Computed values

Ca₃Hg₂ (space group P4/mbm, #127) by r²SCAN -> magnetic moment 0.00 Bohr magnetons per atom
ZrTa3C4 (space group Pm-3m) by r²SCAN -> magnetic moment 0.00 Bohr magnetons per atom
multilayer Ti₃C₂ MXene by r²SCAN -> magnetic moment 0.00 Bohr magnetons per atom
La₈Ge₅S (space group I-4, #82) by r²SCAN (remark: the magnetic order is undecided) -> magnetic moment 0.12 Bohr magnetons per atom
TcFeAl (space group I4mm, #107) by r²SCAN -> magnetic moment 0.00 Bohr magnetons per atom
ZnGaAlO₄ (space group Imma, #74) by r²SCAN -> magnetic moment 0.00 Bohr magnetons per atom
CaMg₅As₄ (space group P-3m1, #164) by r²SCAN -> magnetic moment 0.00 Bohr magnetons per atom
Y₂MnC₄ (space group Ibam, #72) by r²SCAN -> magnetic moment 0.00 Bohr magnetons per atom
LaMgGa (space group P-62m, #189) by r²SCAN -> magnetic moment 0.00 Bohr magnetons per atom
YSc₃O₆ (space group Ia-3, #206) by r²SCAN -> magnetic moment 0.00 Bohr magnetons per atom
Hf3GaC2 (space group P63/mmc) by r²SCAN -> magnetic moment 0.00 Bohr magnetons per atom
Mn₃N (space group P6₃22, #182) by r²SCAN -> magnetic moment 0.00 Bohr magnetons per atom
BaSnS₃ (space group P2₁/c, #14) by r2SCAN+rVV10 -> magnetic moment 0.00 Bohr magnetons per atom
beta-zinc oxalate by r2SCAN+rVV10 -> magnetic moment 0.00 Bohr magnetons per atom
forsterite (magnesium orthosilicate) (space group Pnma, #62) by r²SCAN -> magnetic moment 0.00 Bohr magnetons per atom
Nb4O5 (space group Cmmm) by r²SCAN -> magnetic moment 0.00 Bohr magnetons per atom
LaPtGe₂ (space group Cmcm, #63) by r²SCAN -> magnetic moment 0.00 Bohr magnetons per atom
Cs₂GeO₂Se (space group P2₁/m, #11) by r2SCAN+rVV10 -> magnetic moment 0.00 Bohr magnetons per atom
α-GeTe (space group R3m) by r2SCAN+D4 -> magnetic moment 0.00 Bohr magnetons per atom
Ni₂CrS₄ (space group Imma, #74) by r2SCAN+rVV10 -> magnetic moment 0.31 Bohr magnetons per atom
Y₅Zr₃N₈ (space group R-3m, #166) by r²SCAN -> magnetic moment 0.00 Bohr magnetons per atom
ordered PbTe₀.₈Se₀.₂ (space group I4/mmm, #139) by r2SCAN+rVV10 -> magnetic moment 0.00 Bohr magnetons per atom
TaNi (space group R-3m) by r²SCAN (remark: the magnetic order is undecided) -> magnetic moment 0.13 Bohr magnetons per atom
SrCaAl4 (space group Imm2) by PBEsol -> magnetic moment 0.00 Bohr magnetons per atom